First-principles data

We ran DFT (r2SCAN) on ScMgSi (space group Pnma) and found that its formation energy is -0.5 eV/atom.

We ran DFT (PBEsol) on Li₃PtTl (space group R3m) and found that its formation energy is -0.4 eV/atom.

We ran DFT (PBE) on KBa₂SnS₄Cl (space group I4/mcm) and found that its formation energy is -1.6 eV/atom.

When Zr₆FeNi₂ (space group I4/mcm) is calculated with DFT (PBE), the formation energy is -0.3 eV/atom.

When Li2InAlS4 (space group P-42m) is calculated with r²SCAN+rVV10, the formation energy is -1.3 eV/atom.

When Ti₂NbCl₆ (space group P3̄1m) is calculated with r²SCAN+U+rVV10, the formation energy is -1.6 eV/atom.

When La₃Ir₂Au (space group R3̄c) is calculated with DFT (r2SCAN), the formation energy is -0.8 eV/atom.

We ran r²SCAN+U on YMnFeO₄ (space group P2/m) and found that its formation energy is -2.6 eV/atom.

We ran DFT (r2SCAN) on thallium monochloride (TlCl) (space group P6₃/mmc) and found that its formation energy is -1.2 eV/atom. As measured, TlCl (Pm-3m) has a formation enthalpy of -1.07 eV/atom (298 K).

When cobalt(II) metavanadate (CoV₂O₆) (space group P1̄) is calculated with r²SCAN+U, the formation energy is -2.1 eV/atom.

When CrNbF₆ (space group R3̄) is calculated with r²SCAN+rVV10, the formation energy is -3.1 eV/atom.

When BeBON (space group R3m) is calculated with DFT (PBE), the formation energy is -1.8 eV/atom.

We ran hybrid DFT (HSE06) on Sr₃Lu₈ZnO₁₆ (space group Pm) and found that its formation energy is -3.3 eV/atom.

We ran DFT (r2SCAN) on Zr₄Rh₇Ge₆ (space group Im3̄m) and found that its formation energy is -0.9 eV/atom.

When PdICl (space group P-1) is calculated with r²SCAN+rVV10, the formation energy is -0.5 eV/atom.

We ran DFT (r2SCAN) on DyAsTe (space group Pnma) and found that its formation energy is -1.4 eV/atom.